Computed values

LAK on r2SCAN geometries gives an O atom (bonded to 3 Ga and 1 Zn; to 2 Ga and 1 Zn without the defect; 2.95 Å from the defect) at an O vacancy (charge 0; the missing O was bonded to 1 Ga and 3 Zn; nearest metals Zn at 1.5 Å, Zn at 1.6 Å, Zn at 1.9 Å, Ga at 2.6 Å and Zn at 3.1 Å) in amorphous In-Ga-Zn-O (In:Ga:Zn = 1:3:6) (remark: such values missed their lab check; a learned potential made the glass; includes a lasting rearrangement of the glass) a ¹⁷O C_Q of -3.62 MHz. LAK on r2SCAN geometries gives an O atom (bonded to 4 Zn; 3.17 Å from the defect) at an O vacancy (charge 0; the missing O was bonded to 1 Ga and 2 Zn; nearest metals Ga at 1.6 Å, Zn at 1.7 Å, Zn at 2.4 Å, Zn at 2.8 Å and Zn at 2.8 Å) in a-Ga-Zn-O (cation ratio Ga:Zn = 1:5) (remark: such values missed their lab check; a learned potential made the glass) a ¹⁷O C_Q of -2.46 MHz. HSE06 on r2SCAN geometries predicts that an O atom (bonded to 1 In and 3 Zn; 2.99 Å from the defect) at interstitial H (charge -1; as H on metal; nearest metals Zn at 1.7 Å, Zn at 1.7 Å, Zn at 2.7 Å, In at 2.9 Å and Zn at 3.0 Å) in amorphous In-Ga-Zn-O (In:Ga:Zn = 1:1:2) (remark: such values missed their lab check; a learned potential made the glass; usually not the lowest form at this charge) has a ¹⁷O C_Q of 2.67 MHz. r²SCAN predicts that an O atom (bonded to 2 Ga and 1 Zn; 3.03 Å from the defect) at an O vacancy holding one H (charge -1; as H on metal; the missing O was bonded to 1 Ga and 2 Zn; nearest metals Ga at 1.8 Å, Zn at 2.1 Å, In at 2.5 Å, Zn at 3.0 Å and Zn at 3.4 Å) in a-InGaZnO4 (remark: such values missed their lab check; a learned potential made the glass; metals trap two of the electrons, and in HSE06 such forms are almost never as stable as charge +1; includes a lasting rearrangement of the glass) has a ¹⁷O C_Q of 5.36 MHz and a η (EFG) of 0.28.